Crystal, Case, Method, Remark, Reactive adsorption energy E_ads vs. gas-phase adsorbate (more negative = stronger binding) [eV]
"CF/α-quartz SiO2(0001), geminal silanol density 9.7 nm⁻²", "coverage 0.70 per nm², reacted: CHOF (with OH from the surface, on Si)", HSE06-D3//r2SCAN+rVV10, the same calculation in r2SCAN+rVV10 missed its lab check; other products may be lower, -1.85
"Sn(NMe2)4 adsorbed on Si(100)-(2×1), with one H on each dimer atom", "coverage 0.85 per nm², reacted: split into SnC6H18N3 (on Si) and C2H6N (on Si), 1 Sn-N bond opened", HSE06-D3//r2SCAN+rVV10, not checked against measurements; other products may be lower, -1.38
Si(nPr)Cl3 adsorbed on amorphous Al2O3 with 7.2 OH per nm², "coverage 0.90 per nm², reacted: split into SiC3H7Cl2 (on O) and Cl (unbound), 1 Si-Cl bond opened", HSE06-D3//r2SCAN+rVV10, "not checked against measurements; one small patch, and a learned potential made the glass; the surface is metastable, as it has a lower form; other products may be lower", -1.54
Cl2 adsorbed on bare W(110), "coverage 0.88 per nm², reacted: split into 2 × Cl (on W), 1 Cl-Cl bond opened", RPBE, the same calculation in r2SCAN+rVV10 missed its lab check, -4.83
Cr(CO)6 on clean RuAl(110), "coverage 1.00 per nm², reacted: split into CrC5O5 (on Al and Ru) and CO (on Al and Ru), 2 Cr-C bonds opened and 1 Cr-O bond formed", r2SCAN+rVV10, this method missed its lab check; other products may be lower, -4.45
clean Si-Co-Si trilayer-terminated CoSi2(111) with adsorbed Si2H6, "coverage 0.91 per nm², reacted: split into SiH3 (on Co) and SiH3 (on Co and Si), 1 Si-Si bond opened", rev-vdW-DF2, not checked against measurements; other products may be lower, -1.95
"H2O2/cubic TaN(100) adsorption system (bare surface, distorted)", "coverage 0.65 per nm², reacted: split into 2 × OH (on Ta), 1 O-O bond opened", r2SCAN+rVV10, "this method missed its lab check; the thin slab distorts; the surface is metastable, as it has a lower form; other products may be lower", -7.20
TMGa adsorbed on the clean Rh(111) surface, "coverage 1.01 per nm², reacted: split into GaCH3 (on Rh) and 2 × CH3 (on Rh), 2 Ga-C bonds opened", r2SCAN+rVV10, this method missed its lab check, -2.99
Si2H6 adsorbed on bare Pt(111), "coverage 0.94 per nm², reacted: split into 2 × SiH (on Pt) and 4 × H (on Pt), 4 Si-H and 1 Si-Si bonds opened", rev-vdW-DF2, the same calculation in r2SCAN+rVV10 missed its lab check, -5.61
CF2 on an otherwise clean Co(0001) surface, "coverage 1.19 per nm², reacted: split into CF (on Co) and F (on Co), 1 C-F bond opened", rev-vdW-DF2, the same calculation in r2SCAN+rVV10 missed its lab check; other products may be lower, -3.42
"SiH3(NiPr2) adsorption complex on hydroxylated wz-ZnO(10-10) (3.0 terminal OH/nm², 3.0 bridging OH/nm², 3.0 H2O/nm²)", "coverage 0.75 per nm², reacted: SiC6H18N (with H from the surface, on O), 1 Si-H bond opened and 1 N-H bond formed", HSE06-D3//r2SCAN+rVV10, not checked against measurements; other products may be lower, -0.98
"(3-aminopropyl)triethoxysilane adsorbed on Ru(0001), with a full layer of H in fcc hollows", "coverage 0.63 per nm², reacted: SiC9H24NO3 (with H from the surface, unbound)", vdW-DF2, not checked against measurements; other products may be lower, -1.11
"Sn(NMe2)4 adsorbed on bare Si0.5Ge0.5(100), with buckled dimers (p(2×2))", "coverage 0.82 per nm², reacted: split into SnC6H18N3 (on Ge and Si) and C2H6N (on Si), 1 Sn-N bond opened", r2SCAN+rVV10, this method missed its lab check; one random arrangement of the alloy; other products may be lower, -5.20
SiH3Cl adsorbed on bare C54-TiSi2(001), "coverage 0.64 per nm², reacted: split into SiH3 (on Si and Ti) and Cl (on Ti), 1 Si-Cl bond opened", r2SCAN+rVV10, "not checked against measurements; the thin slab distorts; the surface is metastable, as it has a lower form; other products may be lower", -2.46
O3 adsorbed on bare monoclinic HfO2(001), "coverage 0.95 per nm², reacted: split into O2 (on Hf) and O (on Hf and O), 1 O-O bond opened", RPBE-D3//r2SCAN+rVV10, "the surface is metastable, as it has a lower form; other products may be lower", -1.02
H2 on an otherwise clean Ir(111) surface, "coverage 0.98 per nm², reacted: split into 2 × H (on Ir), 1 H-H bond opened", vdW-DF2, the same calculation in r2SCAN+rVV10 missed its lab check; other products may be lower, -0.14